Simulation summary

Task: estimate the r2SCAN result for Co2Fe in I4/mmm, tetragonal.
Answer: maximum local moment m_max 2.99 Bohr magnetons, magnetic polarization J 2.27 T, abs((N_↑ − N_↓)/(N_↑ + N_↓)) at E_F 57 % and ferromagnetic stabilization energy relative to the lowest competing magnetic order 239 meV per magnetic atom